K$_4$Ni$_3$Si$_{12}$P$_8$ (Pm$\bar{3}$n) was studied in a fit to the RPA's screening (on r2SCAN's bands), where its inverse screening radius equals 1.24 Å⁻¹.